DFT results

Formula, Space group, Theory, Result
tetragonal ZrBiGe2O8, "I-4m2, no. 119", r²SCAN, unscreened plasma energy of free electrons 2.40 eV; least unscreened plasma energy over polarisations 0.31 eV; lowest plasmon 1.29 eV; interband onset 1.84 eV; width of clear window above plasmon 0.56 eV; sunlight absorbed by an opaque piece 76 %
tetragonal TaInBiO6, "P42nm, no. 102", r²SCAN, unscreened plasma energy of free electrons 2.29 eV; least unscreened plasma energy over polarisations 0.75 eV; lowest plasmon 1.20 eV; width of clear window above plasmon 0.41 eV; sunlight absorbed by an opaque piece 74 %; daylight through a 10 nm film 67 %